DFT results

formula & symmetry & system & theory & magnetization M [Bohr magnetons per atom] \\
\hline
Rb$_2$ReCl$_6$ & Fm-3m & same cell size and shape as K$_2$ReCl$_6$ & HSE06 & 0.3 \\
FePt2Pd6 & C2/m & +1.5% shear strain between [001] and [010] & r2SCAN & 0.6 \\
Ba$_3$NiO$_4$ & R-3c & biaxially strained by +1% in the (0001) plane, cell otherwise fixed & HSE06 & 0.2 \\
Co2PtPdNi4 & Pmm2 & - & WC & 0.9 \\
Ca$_3$HfTiMnO$_9$ & P3m1 & - & PBEsol+SOC & 0.2 \\
Mg$_3$MnO$_4$ & Pmmm & +0.8% isotropic strain within the (010) plane & LDA & 0.0 \\
RuGe3O8 & Immm & - & LDA & 0.1 \\
Fe$_2$Ni$_5$Zn & I4/mmm & - & HSE06 & 1.1 \\